Simulation summary

A sheet of Hf₃S₃Se₂Te (Cm, no. 8) (thickness of 2 layers) was studied in r²SCAN+D3(BJ) (remark: doubtful), where its conduction band minimum below the vacuum level equals 4.91 eV.

The (100) surface of BaCaCdPAs (Cmc21) (6.5 Å film) was studied in PBEsol, where its conduction band minimum below the vacuum level equals 3.25 eV.

Within PBEsol, a (010) film of GaAl2N3 (about 14 Å thick ({110} on the underlying cubic axes)) is found to have a conduction band minimum below the vacuum level of 3.39 eV.

Within LDA, the (001) surface of PtS₂ (platinum disulfide) (Fd3̄m, no. 227) (t_film = 12.5 Å) is found to have a conduction band minimum below the vacuum level of 5.72 eV.

A sheet of ordered W₀.₆Mo₀.₄S₂ (Cm, no. 8) (1L) was studied in r²SCAN+D3(BJ)-ATM, where its conduction band minimum below the vacuum level equals 4.16 eV.

The (100) surface of Rb₂PdH₄ (P4₂/mnm, no. 136) (t_film = 5.8 Å) was studied in PBEsol, where its conduction band minimum below the vacuum level equals 1.37 eV.

The (100) surface of GaAl₄P₄As (Imm2, no. 44) (t_film = 7.8 Å) was studied in r²SCAN+D3(BJ), where its conduction band minimum below the vacuum level equals 4.18 eV.

Within r2SCAN, the (001) surface of BeTl₂GeTe₄ (I4̄2m, no. 121) (t_film = 9.8 Å) is found to have a conduction band minimum below the vacuum level of 4.66 eV.